Within hybrid DFT (HSE06), a random substitutional alloy of V<sub>0.9</sub>Ti<sub>0.1</sub>O<sub>2</sub> [Pnma, #62] is found to have a computed band gap E<sub>g</sub> of 2.4 eV.
LiN3 [C2/m] was studied in r2SCAN with HSE06 band edges (remark: only lower bounds), where its Fermi-level limit for hole doping measured upward from the top of the valence band equals 2.80 eV and its n-type doping limit below the CBM equals 0.82 eV.
Mg<sub>5</sub>NiO<sub>6</sub>(131) surface [C2/m, #12] (Mg<sub>5</sub>NiO<sub>6</sub>-terminated, with Mg<sub>5</sub>NiO<sub>6</sub> beneath, from the bulk band edges) was studied in hybrid DFT (HSE06), where its conduction band minimum below the vacuum level equals 0.1 eV.
Co<sub>2</sub>Ta<sub>9</sub>S<sub>6</sub>(10-11) surface [P-62m, #189] (terminated by Ta (out of TaS), with S (out of TaS) and Co beneath and, on the other side, terminated by Ta (out of TaS), with S (out of TaS) and Ta beneath) was studied in DFT (r2SCAN), where its mean specific surface energy equals 1.93 J/m2 and its average of the principal surface stresses (mean of both faces, tension positive) equals 1.9 N/m.
The N<sub>S</sub> defect in NaCl-type SrS was studied in hybrid DFT (HSE06), where its double donor level (2+/+) above E<sub>v</sub> equals 0.86 eV, its double donor level (2+/+) below E<sub>c</sub> equals 2.59 eV, its donor level (+/0) above E<sub>v</sub> equals 0.89 eV, its donor level (+/0) below E<sub>c</sub> equals 2.56 eV, its acceptor level (0/-) above E<sub>v</sub> equals 1.89 eV and its acceptor level (0/-) below E<sub>c</sub> equals 1.55 eV.
Within r2SCAN with HSE06 band edges, the V<sub>N</sub> defect in Sr<sub>2</sub>CrN<sub>3</sub> [P-1, #2] (Wyckoff position 2i (0.4, 0.84, 0.91), at the chemical potential limit that most favours the defect) is found to have a defect formation energy at the valence band maximum (q = +1) of -0.37 eV and a defect formation energy at the valence band maximum (q = 0) of 0.89 eV.
Within r2SCAN+rVV10 with HSE06 band edges, the O<sub>S</sub> defect in 2H-SnS<sub>2</sub> [P-3m1, #164] (optimal growth conditions for forming the defect) (remark: further charges may be stable) is found to have a midgap formation energy of 0.70 eV.
Within r2SCAN+rVV10, a random substitutional alloy of Bi<sub>1.917</sub>Ru<sub>0.083</sub>Te<sub>3</sub> [R-3m, #166] is found to have an average Bi–Te nearest-neighbor distance of 3.16 angstrom and an average Ru–Te nearest-neighbor distance of 2.74 angstrom.